Calculated properties

crystal & space group & case & method & remark & result \\
\hline
Ta2Si4O13 & P321, No. 150 & - & r²SCAN & - & calculated band gap 5.08 eV \\
Sn2GeTe3 & P3m1, No. 156 & temperature: 600, bands: hse06, carriers: electrons, doping: 19 & phonons at Γ and the response to a field (r2SCAN) & - & static dielectric constant used in AMSET 122.4; effective polar-optical-phonon (POP) energy 16 meV \\
YAg3Pd3O8 & R-3m, No. 166 & - & r2SCAN+rVV10 & - & average volume per atom 15.4 Å³/atom \\
Cs2HfTaON3 & Pbca, No. 61 & temperature: 300 & Boltzmann equation in r2SCAN & - & mean fractional phonon linewidth ⟨Γ/ω⟩ at T = 300 K from r²SCAN 13.6 % \\
NaAl4W3Re4O27 & Pmc21, No. 26 & - & r²SCAN & - & E_form -2.31 eV per atom \\
Nb2N & P-3m1 & - & r²SCAN & - & average volume per atom 13.7 Å³/atom \\
VPt3 & P63/mmc & (10-10) surface & r²SCAN & - & vacuum work function 5.26 eV \\
VW6O12 & P1 & - & r²SCAN & without scattering by spins & lattice thermal conductivity along the a axis at 300 K from the Boltzmann transport equation with r2SCAN 10.55 W/m-K; b-axis lattice thermal conductivity at 300 K from the Boltzmann transport equation with r2SCAN 9.86 W/m-K; c-axis lattice thermal conductivity at 300 K from the Boltzmann transport equation with r2SCAN 9.09 W/m-K; r2SCAN-BTE orientationally averaged lattice thermal conductivity at 300 K in the isotopically pure limit 9.09 W/m-K; largest eigenvalue of κ_lat (r2SCAN, phonon BTE, T = 300 K) 11.70 W/m-K \\
Al3AsS6 & P63, No. 173 & - & r²SCAN & - & bulk elastic modulus 23 GPa \\
W5MoTe12 & P-62m, No. 189 & temperature: 900, bands: hse06, carriers: electrons, doping: 19 & strained cells' stresses (r2SCAN+rVV10) & - & AMSET input longitudinal modulus 83 GPa \\
Li2ScZrSb8O15N & C2, No. 5 & - & Meep, on r2SCAN+rVV10 with the gap of HSE06 & - & wire-grid polarizer extinction ratio at 193 nm 50.4 dB \\
InGaN2 & I-42d, No. 122 & temperature: 300 & Boltzmann equation in r2SCAN+rVV10 & - & average lattice thermal conductivity at 300 K (r2SCAN+rVV10) 64.5 W/m-K; lattice thermal conductivity along the least conductive direction at 300 K (BTE, r2SCAN) 61.74 W/m-K; ratio of κL in the most conductive direction to that in the least conductive at 300 K (Boltzmann transport, r²SCAN) 1.07; ⟨Γ/ω⟩ (phonon BTE, r2SCAN, 300 K) 0.26 %; relative coherence contribution to the lattice thermal conductivity at 300 K (BTE, r2SCAN) 0.48 % \\